First-principles data

At the MACE-MPA-0 (machine-learned potential) level, monoclinic ordered Ge1.5SnSi0.5N4 (space group #6) (remark: doubtful: the cell and its end members may not have kept one structure) shows an E_mix (ref. Ge3Si3N8 and Ge3Sn3N8, both P-6) of 40.87 meV/atom.
At the DFT-HSE06 level, Ge3SnSi2N8 (space group Pm) (remark: doubtful: it includes the strain energy of another functional's geometry) shows an E_mix (ref. Ge3Si3N8 and Ge3Sn3N8, both P-6) of 58.66 meV/atom.